Calculated properties

HSE06 gives O in an interstitial position complexed with As incorporated on the Si sublattice in 4H-SiC a transition level above valence band (+1/-1) of 2.17 eV and a transition level below conduction band (+1/-1) of 0.97 eV.